Computed values

1. Sc3Cu3Se4S2 (Cm): r2SCAN bulk modulus B$_{0}$ 80 GPa
2. Al$_{4}$P$_{2}$AsSb (P3m1), neutral P interstitial (P$_\text{i}$), 72-atom host supercell: PBEsol calculated highest occupied to lowest unoccupied eigenvalue gap 0.000 eV